Ag₂S₂O₇ (space group No. 2) was studied in r2SCAN, where its mass-specific isochoric heat capacity at 298 K equals 0.481 J g⁻¹ K⁻¹.

Within r2SCAN, the indium selenide InSe₃ (space group No. 1) (remark: signs depend on the cell's orientation) is found to have a second-order non-linear optical coefficient d11 of -108 pm/V, a second-order non-linear optical coefficient d22 of 91.6 pm/V, a second-order non-linear optical coefficient d13 of 44.3 pm/V, a second-order non-linear optical coefficient d12 of 44.3 pm/V, a second-order non-linear optical coefficient d33 of 40.8 pm/V and a second-order non-linear optical coefficient d16 of -23.5 pm/V.

Pb2MgWO6 (space group Pnma) was studied in r2SCAN, where its mean onsite force constant of the lead atoms equals 98 N/m, its mean onsite force constant of the magnesium atoms equals 142 N/m, its mean onsite force constant of the tungsten atoms equals 615 N/m and its mean onsite force constant of the oxygen atoms equals 192 N/m.

ZrTeS₂ (space group No. 11) was studied in r2SCAN+rVV10, where its average vibrational frequency of the zirconium atoms equals 175 1/cm, its average vibrational frequency of the tellurium atoms equals 105 1/cm and its average vibrational frequency of the sulfur atoms equals 251 1/cm.

Within r2SCAN and PBEsol+U, AgAuCr2Se4 (space group P-6m2) is found to have a band center of the strongest IR absorption of 275 1/cm, an IIR of the strongest band of 611 km/mol, an IR intensity summed over all modes of 701 km/mol and a highest polar longitudinal optical phonon frequency of 309 1/cm.

Within r2SCAN+rVV10, ZnAlSbTe (space group No. 160) is found to have a single-axis rms displacement u_rms (Zn, 0 K) of 0.050 Å, a single-axis rms displacement u_rms (Al, 0 K) of 0.054 Å, a single-axis rms displacement u_rms (Sb, 0 K) of 0.039 Å and a single-axis rms displacement u_rms (Te, 0 K) of 0.039 Å.

Within HSE06, electrons as charge carriers in Ho₂O₂(CN₂) (space group No. 164) is found to have a peak thermoelectric power factor per relaxation time at 900 K for a thermopower magnitude of 100 μV/K or more of 21 ×10¹⁰ W/(m K² s).

B3 ZnO was studied in r2SCAN, where its single-axis rms displacement u_rms (Zn, 298 K) equals 0.087 Å and its single-axis rms displacement u_rms (O, 298 K) equals 0.084 Å.

Within r2SCAN+rVV10 and r2SCAN, AuInS2 (space group Ibam) is found to have a band center of the strongest IR absorption of 269 1/cm, an IIR of the strongest band of 316 km/mol, an IR intensity summed over all modes of 706 km/mol and a highest polar longitudinal optical phonon frequency of 334 1/cm.

Ag₂CdGeS₄ (space group No. 33) was studied in r2SCAN, where its average volume per atom equals 23.1 Å³/atom.

Within HSE06+SOC, hole carriers in gallium sulfide GaS (space group No. 166) is found to have a S at carrier concentration 1e+18 cm⁻³ and T = 900 K of 624 μV K⁻¹, a S at carrier concentration 1e+19 cm⁻³ and T = 900 K of 426 μV K⁻¹, a S at carrier concentration 1e+20 cm⁻³ and T = 900 K of 233 μV K⁻¹ and a S at carrier concentration 1e+21 cm⁻³ and T = 900 K of 75 μV K⁻¹.

Mg3Ta2O8 (space group Cmce) was studied in r2SCAN, where its phonon contribution to the Helmholtz free energy (T = 50 K) equals 72 meV/atom, its phonon contribution to the Helmholtz free energy (T = 100 K) equals 71 meV/atom, its phonon contribution to the Helmholtz free energy (T = 200 K) equals 63 meV/atom, its phonon contribution to the Helmholtz free energy (T = 298 K) equals 48 meV/atom, its phonon contribution to the Helmholtz free energy (T = 600 K) equals -33 meV/atom and its phonon contribution to the Helmholtz free energy (T = 1000 K) equals -194 meV/atom.

SrCo2(PO4)2 (space group P-1) was studied in HSE06, where its ε∞ equals 2.70, its refractive index equals 1.64, its optical birefringence equals 0.040, its electronic zero-frequency reflectivity R(0) equals 0.059 and its electronic dipole polarizability equals 15.3 Å³ per formula unit.

Within r2SCAN, Sr3In2Ge3O12 (space group Ia-3d) (at 300 K) is found to have a frequency at 50% cumulative lattice thermal conductivity for 100 nm grains of 74 1/cm and a frequency at 90% cumulative lattice thermal conductivity for 100 nm grains of 186 1/cm.

Mg₂GeI₆ (space group No. 162) (at 300 kelvin) was studied in r2SCAN+rVV10, where its size of cubic forces relative to harmonic forces in per cent for classical thermal motion equals 23, its percent of heat-carrying phonon scattering due to four-phonon processes equals 9 and its 100 × κC/(κP + κC) equals 8.

Within r2SCAN+rVV10 and r2SCAN, elpasolite Cs₂LiYCl₆ is found to have an αe of 6.11, a hole Fröhlich coupling constant of 7.46 and an average LO phonon energy of 29 meV.